Y2Ni7Pt48Zn7 (#225); r2SCAN meta-GGA; average volume per atom: 14.9 A^3/atom
Mo5CuZn3Al11 (#5); r2SCAN meta-GGA; E_f: -0.33 eV/atom
MgAlSi10BO24 (#1); r2SCAN meta-GGA; shear modulus of elasticity: 17 GPa; Young's modulus: 45 GPa
PbAu7TcSb7F48 (#1); r2SCAN+rVV10; average volume per atom: 15.0 A^3/atom
Zr9C4O2 (#165); r2SCAN meta-GGA (remark: the magnetic order is undecided); maximum local magnetic moment: 0.06 μB; net magnetization: 0.05 T; absolute spin polarisation at the Fermi level: 24 %
BaTeO2F4 (#1); r2SCAN meta-GGA; bulk modulus B_0: 41 GPa
Cs2W3O8F4 (C2); HSE06 hybrid DFT; calculated direct gap E_g^dir: 4.23 eV
Dy5Os2O12 (#12); r2SCAN meta-GGA; average volume per atom: 13.1 A^3/atom
Zr4NbMo12SbO48 (#157); r2SCAN+rVV10; bulk modulus B_0: 41 GPa
BaSr4Be2TiN6 (#129); DFT (PBEsol); E_f: -1.02 eV/atom
AlZrTe2 (#164); r2SCAN meta-GGA; E_f: -0.48 eV/atom
Rh2Si3Te3 (#148), (2-1-13)-oriented surface; r2SCAN+rVV10; surface energy per unit area: 1.11 J m⁻²
Ti2Mo3N6 (P63/mcm); r2SCAN meta-GGA; bulk modulus B_0: 284 GPa
Ca3MgTe4 (I4/mmm); r2SCAN+rVV10; average volume per atom: 30.6 A^3/atom
CoAlO3 (#12); DD-r2SCANH; DD-r2SCANH minimum direct gap minus fundamental gap: 0.17 eV
Na15CuMo8O32 (#166); r2SCAN meta-GGA; net spin moment: 0.00 μB/atom
RbGd2AlTa2O10 (#14); r2SCAN+rVV10; maximum local magnetic moment: 6.86 μB; net magnetization: 0.00 T; energy of the lowest non-ferromagnetic order relative to the ferromagnetic state: -2 meV per magnetic atom
Ni2Pd5O12 (#10); r2SCAN+U; average volume per atom: 11.8 A^3/atom
Cd(NH3)F2 (R3m); r2SCAN meta-GGA; average volume per atom: 9.8 A^3/atom
Ba4PbZn2Ge3O14 (#4); r2SCAN meta-GGA; ρ: 5.47 g/cm3; E_compound − E_competing phases: 35 meV/atom; cohesive energy (E_coh): 4.94 eV/atom
AgAlSnSe4 (#82); r2SCAN meta-GGA; calculated direct gap E_g^dir: 1.50 eV
SrCu2TiS4 (#17); r2SCAN+rVV10; E_f: -1.29 eV/atom
Ti3Ru6AlSi2 (#71); r2SCAN meta-GGA; ρ: 8.57 g/cm3; E_compound − E_competing phases: 62 meV/atom; cohesive energy (E_coh): 6.27 eV/atom; Fermi-level density of states: 0.32 per eV per atom
LiPdIn2 (Fm-3m); r2SCAN+rVV10; shear modulus of elasticity: 35 GPa; Young's modulus: 93 GPa
Ba7Hf4Nb2O19 (I4/mmm), (001) surface; r2SCAN meta-GGA; work function Φ: 1.28 eV
Mg8PtCd7Si16P32 (P-4); r2SCANh; calculated band gap with SOC: 1.19 eV; ρ: 3.27 g/cm3; E_compound − E_competing phases: 27 meV/atom
GdPaO4 (#141); HSE06 hybrid DFT; calculated direct gap E_g^dir: 4.57 eV
La3Ni6Zn5 (Immm); r2SCAN meta-GGA; bulk modulus B_0: 92 GPa
ErCuZn2O4 (#164); HSE06 hybrid DFT (remark: 4f levels left out); calculated direct gap E_g^dir: 3.53 eV
Mg8Hg23BeS32 (#111); HSEsol; calculated bandgap energy: 1.38 eV
Hg2CdSe2S (#36); HSE06+D3; average volume per atom: 26.9 A^3/atom
wurtzite cadmium(II) oxide (#186), (10-10)-oriented surface, on: cation; r2SCAN meta-GGA (remark: with the H2O and NH3 split); adsorption energy difference (H2O minus NH3) at a metal or metalloid cation site: -0.20 eV